Formula; Space group; Case; Functional; Remark; Result; measured
Ga6TeSe5; Cm, No. 8; -; r²SCAN+D3(BJ); -; formation energy from the elements -0.6 eV atom⁻¹; -
CuCrO2; C2/m, No. 12; neutral oxygen vacancy (V(O)), 32-atom host supercell; DFT (PBEsol); -; "average outward movement of the atoms coordinating the defect site -0.123 Å; largest displacement of a host atom 0.290 Å"; -
rhombohedral CsGeCl3; R3m, No. 160; (11-20)-oriented surface, 7.7 Å thin film; DFT (PBE); -; computed VBM–CBM gap 3.2 eV; -
ZnSnO3; C2/m; -; DFT (PBE); -; static relative permittivity 11; -
NbWSe2Te2; P3m1, No. 156; arsenic substitutional on selenium (As(Se)) (next to 3 Nb), 25% As doping; rev-vdW-DF2; doubtful: the average over energy may be far from the value at the Fermi level itself, and can even change the other way; electronic density of states near the Fermi level (within about 0.4 eV) 0.485 states/eV per atom; -
YNbO4; P21; -; r2SCAN meta-GGA; -; compression modulus 142 GPa; -
InGa3PBiSb2; Cm, No. 8; -; r2SCAN meta-GGA; -; electronic density of states near the Fermi level (within about 0.4 eV) 0.050 states/eV per atom; -
Sb2SSeTe; R3m, No. 160; two-dimensional crystal, 2-layer stack; PBE+D3(BJ); -; cleaving energy 0.4 J/m2; -
HfTiS2Se2; P3m1, No. 156; -; HSE06 hybrid DFT; -; "computed width of the largest electronic gap close to EF 0.788 eV; computed gap between the highest occupied and lowest unoccupied levels 0.788 eV"; -
Ti2VC3; Immm, No. 71; (001)-oriented surface, 4.5 Å thin film; DFT-LDA; doubtful: it includes the strain energy of another functional's geometry; surface energy σ 4.2 J/m2; -
Sn3SSe2; P-3m1, No. 164; (10-10)-oriented surface, 14.4 Å thin film; LAK; -; computed Eg (direct) 0.514 eV; -
Tl2O; -; neutral oxygen vacancy (V(O)) in a sheet, 36-atom host supercell; r²SCAN+D3(BJ)-ATM; -; conduction band minimum below the vacuum level 3.8 eV; -
Cd3SSe2; Cm, No. 8; neutral cadmium vacancy (V(Cd)) (site 4 of 6), vs. pure elements, 36 atoms/cell; r2SCAN meta-GGA; -; formation energy 4.0 eV; -
HfO2; Pbca; (001) surface, 5.1 Å film; DFT (PBEsol); -; computed VBM–CBM gap 3.2 eV; bulk HfO2 (phase not stated): band gap = 5.8 eV
W; Pm-3n, No. 223; (111)-oriented surface, 5.5 Å thin film; DFT (PBE); doubtful: it includes the strain energy of another functional's geometry; surface energy σ 3.6 J/m2; W (Im-3m): mean surface energy = 2.8 J/m² (solid-vapor surface)
InAl3N4; Pm; neutral N vacancy (site 3 of 4), 32-atom cell; DFT (PBE); -; "computed width of the largest electronic gap close to EF 2.345 eV; computed gap between the highest occupied and lowest unoccupied levels 0.000 eV"; -